Calculated properties

a-InGaZnO4 (6.9 OH/nm²), surface Ga atom (bonded to 3 O, and to C of the adsorbate; 1.9 Å below the adsorbate-free surface's top heavy atom) beside reacted AlMe3 (split into C2H6Al (on O) and CH3 (on Ga)), adsorbed at a surface density of 0.86 × 10¹⁴ per cm² by PBEsol ΔSCF on r2SCAN+rVV10 geometries (remark: its lab check passed, but had no case like this; one small patch, and a learned potential made the glass; the surface is metastable, as it has a lower form; other products may be lower) → XPS chemical shift of Ga 2p3/2 from the substrate component -0.05 eV